DFT results

NiAs-type SnCu (P6<sub>3</sub>/mmc, #194), uniaxial strain ∥ [0001]: +1%, transverse dimensions constant; LAK; computed energy band gap: 0.00 eV